DFT results

| crystal | symmetry | system | method | remark | energy relative to the I4/m structure [meV/atom] |
|---|---|---|---|---|---|
| cubic PbTiO3 | Pm-3m | started as Pm-3m | PBE | doubtful: it includes the strain energy of another functional's geometry | 41.48 |
| NbCl5 | Cmcm | - | PBE | doubtful: it includes the strain energy of another functional's geometry | 349.7 |
| O1-nickel(IV) oxide | P-3m1 | - | vdW-DF2 | - | -47.61 |
| Li₆NBr₃ | C2/m | - | LDA | - | 2.38 |
| WCdSr₂O₆ | Pmmn | - | r2SCAN+D3(BJ)-ATM | doubtful: it includes the strain energy of another functional's geometry | 53.50 |
| Sr2ZrTiO6 | Fm-3m | - | WC | - | 15.07 |